Calculated properties

3R-MoS2 (No. 160), F interstitial by r2SCAN+rVV10 => Bader charge of the F atom in charge state +1 -0.67 e, Bader charge of the F atom in charge state -1 -0.69 e